tetragonal LaC2 [I4/mmm], at 2 GPa
functional: PBE
remark: without LO-TO splitting
highest zone-center phonon frequency: 1651 cm⁻¹

NaScRu2O6 [I-42m]
functional: PBEsol
density: 5.590 g/cm³
mean distance to the nearest neighbour: 2.002 Å
lattice constant a: 5.424 Å
lattice constant c: 7.392 Å
mean distance from the Na site to its 20 nearest neighbours: 2.946 Å

Ag1 Na3 S2 [Ibam], -0.5% biaxial strain parallel to (001)
functional: HSE06@PBE
calculated smallest direct gap: 3.706 eV

B2 Rh3 Zr1 [P6/mmm]
functional: PBE
calculated band gap: 0.00 eV

layered LiRhO2
functional: PBE
bulk modulus: 116 GPa

Al1 B3 N2 Sb2 [P3m1]
functional: MS2
density of states within about 0.2 eV of the Fermi level: 0.215 states/eV per atom

ordered Cs0.5Rb0.5Br [P4/mmm]
functional: AM05
mean electron effective mass: 0.33 electron masses

C5 Ge2 Si5 [Pmm2]
functional: PET-MAD-S 1.6 (machine-learned potential)
remark: without LO-TO splitting
highest zone-center phonon frequency: 879 cm⁻¹

Sc2InN3 [P-3m1], at 1.5 GPa
functional: PBE
lattice constant a: 3.247 Å
lattice constant c: 7.848 Å
density: 5.720 g/cm³
mean distance to the nearest neighbour: 2.267 Å
shortest distance from N to its first shell of neighbours: 2.249 Å
longest distance from N to its first shell of neighbours: 2.330 Å

Cs2 Cu1 I6 In1 [Fm-3m], P = 2 GPa
functional: BLYP
calculated band gap: 0.00 eV

Si1 Te3 Zn1 [R3c]
functional: WC
remark: without LO-TO splitting
highest zone-center phonon frequency: 284 cm⁻¹

PbHgSSe [Pmm2]
functional: r²SCAN
calculated smallest direct gap: 1.189 eV

As1 In3 Sb2 [I-4m2]
functional: PBE+D3
bulk modulus: 44 GPa

Br1 Cl2 Cs3 [Immm]
functional: vdW-DF-cx
volume: 43.7 Å³ per atom

SnSi5C6 [P3m1]
functional: PBE
volume: 11.4 Å³ per atom

SrAl4O7 [C2/c], -3.6% uniaxial strain along [100], other dimensions held
functional: PBEsol
mean distance to the nearest neighbour: 1.800 Å
shortest distance from O to its first shell of neighbours: 1.722 Å
longest distance from O to its first shell of neighbours: 1.805 Å

N5 Nb2 Ru1 Zr2 [R3m]
functional: PET-OMAD-S (machine-learned potential)
elastic constant C44: 160.2 GPa

ordered Sn0.5Si0.5O2 [P21]
functional: LDA
calculated band gap: 2.70 eV

ordered Sn0.25Si0.75 [Pmn21], applied [010]–[100] shear of +1.8%
functional: GFN1-xTB (tight binding)
energy relative to the unstrained cell: 0.531 meV/atom
shear stress: 0.392 GPa

Cr1 Ga1 P1 [P-62m]
functional: LDA
remark: doubtful: it includes the strain energy of another functional's geometry
formation energy: -0.09 eV per atom

4H-Ge, initially P63/mmc
functional: PBEsol
bulk modulus: 65 GPa
measured: Ge (4-coordinated, Fd-3m): bulk modulus 75 GPa

In1 Sn1 [R-3m]
functional: revTPSS
density of states within about 0.2 eV of the Fermi level: 0.474 states/eV per atom
mean Fermi velocity: 13.46 10⁵ m/s
energy relative to the C2/m structure: 1.69 meV/atom

ordered Ba0.5Sr0.5ZrO3 [R3m]
functional: PBEsol
calculated smallest direct gap: 3.273 eV

Cd3 Se2 Sn1 Te2 [P4mm], +2% biaxial strain parallel to (001)
functional: rev-vdW-DF2
lattice constant a: 4.311 Å
lattice constant c: 11.80 Å
density: 6.582 g/cm³
mean distance to the nearest neighbour: 2.863 Å
shortest distance from Se to its first shell of neighbours: 2.807 Å
longest distance from Se to its first shell of neighbours: 3.049 Å

ordered In1.5Al0.5O3 [Cm]
functional: HSE06@PBE
calculated smallest direct gap: 2.446 eV

B1 N2 Sc1 [P3m1], cell parameters taken from AlBN2
functional: GW (G0W0 from PBEsol)
calculated band gap: 3.12 eV

ordered Hf0.5Zr0.5SeTe [P2/m], uniaxial [001] strain of +1.2%
functional: r2SCAN+D3(BJ)
density of states within about 0.2 eV of the Fermi level: 0.082 states/eV per atom
energy relative to the unstrained cell: 1.137 meV/atom
uniaxial stress, positive in tension: 1.078 GPa

half-Heusler ScAuSn [F-43m], uniaxial [001] strain of +1.5%
functional: r²SCAN
remark: without LO-TO splitting
highest zone-center phonon frequency: 207 cm⁻¹

Ce [Im-3m]
functional: SCAN
density of states within about 0.4 eV of the Fermi level: 3.427 states/eV per atom

HfV2TiSi8 [Cm]
functional: PBEsol
formation energy: -0.50 eV per atom

Pb2ZrRuO6 [P4/mmm]
functional: MACE-MPA-0 (machine-learned potential)
lowest optical phonon at the zone centre (negative if imaginary): -119.1 cm⁻¹

HfSn3S7Se [P3m1], at 6 GPa
functional: SevenNet-0+D3(BJ) (machine-learned potential)
volume: 20.0 Å³ per atom